Simulation summary

formula  space group  system  functional  remark  result
hexagonal S2Se2SnW  P-6m2  -  PBE+D3(BJ)  -  formation enthalpy -0.4 eV atom⁻¹
zirconium tin sulfide ZrSnS4  -  two-dimensional crystal, +1% biaxial strain in its plane  DFT (PBEsol)  doubtful: the gap is so narrow that the bands may be inverted  conduction-band effective mass 0.39 m_0
hexagonal BO4Sb  P6422  -  DFT (PBEsol)  -  formation enthalpy -1.5 eV atom⁻¹
tetragonal AlAs2Ga2P  I-4m2  -  PET-MAD-S 1.6 (machine-learned potential)  -  wavenumber of the lowest-lying optical phonon at the Brillouin zone centre (negative if imaginary) 85.53 cm-1